TiSe2 [R-3m, #166], sheet, layer number N = 1 | MACE-MPA-0 (machine-learned potential) (remark: doubtful: it includes the strain energy of another functional's geometry) | E_form: -1.11 eV per atom
Sr6Sb3O2 [I4/mmm] | r²SCAN | E_form: -1.85 eV per atom
CaZn3Ge2 [C2/m, #12] | PET-OMAD-S (machine-learned potential) | E_form: -0.26 eV per atom
V2TaNbO8 [Immm, #71] | PBEsol | E_form: -2.58 eV per atom
ZrCoSi [Pnma] | HSE06 (remark: doubtful: it includes the strain energy of another functional's geometry) | E_form: -0.72 eV per atom
Al5Sb3Se3 [Pmm2, #25] | LDA (remark: doubtful: it includes the strain energy of another functional's geometry) | E_form: -0.44 eV per atom
InAu3 [Fm-3m, #225] | rSCAN (remark: doubtful: it includes the strain energy of another functional's geometry) | E_form: -0.11 eV per atom
YGaGe [P3m1, #156] | r2SCAN+D3(BJ)-ATM | E_form: -0.76 eV per atom